Computed values

We ran vdW-DF2 on Co4 Ta1 W1 (Cmmm) (lattice fixed to that of TaWMo4) and found that its magnetization M is 0.45 Bohr magnetons per atom.
When Ca1 H6 Ir1 K1 (F-43m) is calculated with DFT-LDA, the lowest Γ-point phonon frequency excluding acoustic modes (imaginary reported as negative) is 137.7 cm-1, the mean electronic dielectric constant ε∞ is 4.003, the static refractive index n(0) averaged over directions is 2.001 and the birefringence (ne − no) is 0.000.
We ran PET-OMat-S (machine-learned potential) on Al2 Cs2 P2 S1 (C2/m) and found that its formation energy from the elements is -0.80 eV/atom.
We ran PET-MAD-S 1.6 (machine-learned potential) on Al1 Pd1 (P2_13) (remark: without LO-TO splitting) and found that its highest Γ-point phonon frequency is 322 cm-1.
When Au3 In1 Sb2 (I4/mmm) is calculated with HSE, the average volume per atom is 23.2 Å³/atom.
We ran r²SCAN on BaPdZn2In (Imm2) (at 2 GPa) and found that its cell length a is 4.686 Å, its unit cell dimension b is 4.645 Å, its unit-cell edge length c is 10.43 Å, its crystal density is 7.162 g/cm³, its mean nearest-neighbour distance is 2.754 Å and its average nearest-neighbor distance at the 5-coordinate In site is 2.717 Å.
We ran DFT-LDA on Cs2 I4 Se1 (I4/mmm) (+3% (001) biaxial strain) and found that its E(ε) − E(0) is 3.671 meV/atom and its average in-plane normal stress (+ tensile, − compressive) is 0.422 GPa.
We ran r²SCAN on La2 Ni1 Pt1 Si2 (Pc) and found that its formation energy from the elements is -0.99 eV/atom.
We ran PET-OMat-S+D3(BJ) (machine-learned potential) on Ca1 Cs1 H6 Ir1 (F-43m) (remark: doubtful: the cell is unstable against strain in DFT) and found that its elastic constant C11 is 55.38 GPa, its elastic constant C12 is 21.91 GPa and its elastic constant C44 is -24.10 GPa.
When Cl6 Na1 Sr2 Tl1 (R3) is calculated with GGA-PBEsol, the formation energy from the elements is -2.07 eV/atom.
We ran GGA-PBEsol on Ag2 Pb1 S4 Zn1 (I-42m) (at 3 GPa) and found that its average volume per atom is 22.0 Å³/atom.
When La1 O3 Y1 (Imma) is calculated with GGA-PBEsol, the bulk modulus B is 136 GPa.
When Cs2NaAlH6 (Fm-3m) is calculated with r²SCAN, the crystal density is 3.371 g/cm³, the mean nearest-neighbour distance is 2.116 Å, the cell length a is 8.591 Å and the average nearest-neighbor distance around Cs (CN = 12) is 3.058 Å.
When Al1 Cu2 Ga1 O1 Se3 (P1) is calculated with DFT-LDA, the average volume per atom is 17.9 Å³/atom.
When In3Ga5Sb8 (P3m1) is calculated with PET-OMat-S (machine-learned potential), the elastic constant C44 is 18.78 GPa, the ν_VRH is 0.269, the estimated Vickers hardness (empirical correlation) is 3.259 GPa, the speed of sound (longitudinal, polycrystalline) is 3.583 km/s, the polycrystalline transverse sound velocity is 2.014 km/s and the Debye temperature from elastic constants is 209.0 K.
We ran DFT-LDA on Ba1 Co1 Mn1 P2 (I-4m2) and found that its D(E) averaged from about 0.4 eV below to about 0.4 eV above EF is 0.631 states/eV per atom.